Calculated properties

Crystal & Space group & Method & Result \\
\hline
NaNpSn2Cl8 & P-1 & r2SCAN+rVV10 shifted to the HSE06 gap & RI at 589 nm (vibration direction 34° from a) 1.89; index of refraction at 42° to the b-axis for a wavelength of 589 nm 1.93; index of refraction at 589 nm for light polarized 35° from the c-axis 1.98 \\
PbCrTcO6 & No. 149 & r2SCAN shifted to the HSE06 gap & ordinary index no at 589 nm (E ⊥ c) 1.45; refractive index along the c axis at 589 nm 3.28 \\
Tl3PbCl5 & No. 76 & r2SCAN shifted to the HSE06 gap + SOC & ordinary index no at 589 nm (E ⊥ c) 2.32; refractive index along the c axis at 589 nm 2.34 \\
Lu3O2F5 & No. 62 & r2SCAN shifted to the HSE06 gap & refractive index n along [100] at λ = 589 nm 1.75; refractive index for 589 nm light polarised parallel to the b-axis 1.73; refractive index along the c axis at 589 nm 1.73 \\
CsH2SI & No. 51 & r2SCAN+rVV10 shifted to the HSE06 gap & refractive index n along [100] at λ = 589 nm 1.68; refractive index for 589 nm light polarised parallel to the b-axis 1.79; refractive index along the c axis at 589 nm 1.75 \\
Mg2ScNbO6 & R3 & r2SCAN shifted to the HSE06 gap & ordinary index no at 589 nm (E ⊥ c) 2.06; refractive index along the c axis at 589 nm 2.00 \\
SrPdNpO6 & P-31c & r2SCAN shifted to the HSE06 gap & ordinary index no at 589 nm (E ⊥ c) 2.43; refractive index along the c axis at 589 nm 2.13 \\
BeIn2Cl4 & No. 121 & r2SCAN+rVV10 shifted to the HSE06 gap & ordinary index no at 589 nm (E ⊥ c) 2.24; refractive index along the c axis at 589 nm 1.91 \\
Cs2Pb2TeS2 & No. 12 & r2SCAN shifted to the HSE06 gap + SOC & index of refraction at 589 nm for light polarized 52° from the c-axis 2.43; refractive index for 589 nm light polarised parallel to the b-axis 2.31; RI at 589 nm (vibration direction 23° from a) 2.42 \\
Cm2SCl4 & No. 15 & r2SCAN shifted to the HSE06 gap & refractive index for 589 nm light polarised parallel to the b-axis 2.07; refractive index n along [100] at λ = 589 nm 2.10; refractive index at 589 nm normal to the ab plane 2.14 \\
Fr2LiMnO4 & Cmc21 & r2SCAN+U shifted to the HSE06 gap & refractive index n along [100] at λ = 589 nm 1.91; refractive index for 589 nm light polarised parallel to the b-axis 1.86; refractive index along the c axis at 589 nm 1.90 \\
BaSb2Se4 & Cmcm & r2SCAN+rVV10 shifted to the HSE06 gap & refractive index n along [100] at λ = 589 nm 4.14; refractive index for 589 nm light polarised parallel to the b-axis 4.53; refractive index along the c axis at 589 nm 5.09 \\